formula, symmetry, method, result
TaMo, P4/nmm, r2SCAN meta-GGA, shortest Mo–Mo bond length 2.71 angstrom; shortest Ta–Mo distance 2.76 angstrom
Ba8RhPt2In, P2/m, r2SCAN meta-GGA, shortest Ba–Rh distance 3.03 angstrom; shortest Ba–Pt distance 3.15 angstrom; shortest Ba–In distance 3.45 angstrom
Ag3Co(NH3)2(CN)6, C2/c, r2SCAN+rVV10, shortest N–H distance 1.02 angstrom; shortest C–N distance 1.16 angstrom; shortest Co–C distance 1.86 angstrom; shortest Ag–N distance 2.11 angstrom
CsRb2LaF6, C2/m, r2SCAN meta-GGA, shortest La–F distance 2.33 angstrom; shortest Rb–F distance 2.76 angstrom; shortest Cs–F distance 2.90 angstrom
Au2Cl13, P-1, r2SCAN+rVV10, shortest Cl–Cl bond length 2.01 angstrom; shortest Au–Cl distance 2.28 angstrom
MgTi2Pt2, P4/mbm, r2SCAN meta-GGA, shortest Ti–Pt distance 2.61 angstrom; shortest Mg–Pt distance 2.89 angstrom
VNiB3, Cmcm, r2SCAN meta-GGA, shortest B–B bond length 1.72 angstrom; shortest Ni–B distance 2.09 angstrom; shortest V–B distance 2.27 angstrom
Gd5Pb3, P63/mcm, r2SCAN meta-GGA, shortest Gd–Pb distance 3.13 angstrom; shortest Gd–Gd bond length 3.31 angstrom
ZrPd5Au2, Pbam, r2SCAN meta-GGA, shortest Zr–Pd distance 2.73 angstrom; shortest Pd–Au distance 2.79 angstrom
BaCuIn4, Cmcm, r2SCAN meta-GGA, shortest Cu–In distance 2.65 angstrom; shortest In–In bond length 2.96 angstrom; shortest Ba–In distance 3.43 angstrom
La2Ir3ZnGa4, P-4m2, r2SCAN meta-GGA, shortest Ir–Ga distance 2.53 angstrom; shortest Zn–Ga distance 2.53 angstrom; shortest La–Ir distance 3.22 angstrom
C14H8Cl3N3O5Pb, P-1, r2SCAN+rVV10, shortest C–H distance 1.08 angstrom; shortest C–O distance 1.23 angstrom; shortest O–N distance 1.25 angstrom; shortest C–N distance 1.32 angstrom; shortest C–C bond length 1.36 angstrom; shortest C–Cl distance 1.77 angstrom